First-principles data

YLuV2O8 in I-4 by PBE+U (remark: doubtful: it includes the strain energy of another functional's geometry) → ΔH_mix relative to LuVO4 (I41/a) and YVO4 (I41/a) 0.193 meV/atom